Crystal & Space group & Case & Functional & Remark & Result \\
\hline
ordered Sn$_{0.25}$Ge$_{0.75}$Se$_{0.5}$Te$_{0.5}$ & Pm & - & DFT (PBEsol) & doubtful: the gap is so narrow that the bands may be inverted & harmonic mean of the directional hole effective masses 0.130 m_0 \\
Mn2P2As3Cl3 & P31m & sheet, 2 layers & rev-vdW-DF2 & - & total magnetic moment per atom 0.86 μB per atom \\
FeCo$_2$Pt intermetallic & Pmmm & - & DFT (PBEsol) & - & unit cell dimension a 2.617 Å; b 3.511 Å; c 5.202 Å; mass per unit volume 12.81 g/cm^3; mean nearest-neighbor separation 2.473 Å; minimum distance between any two atoms 2.398 Å \\
Ge$_3$Si$_2$Sn & I$\bar{4}$m2 & - & DFT (PBEsol) & - & theoretical band gap E$_g$ 0.17 eV \\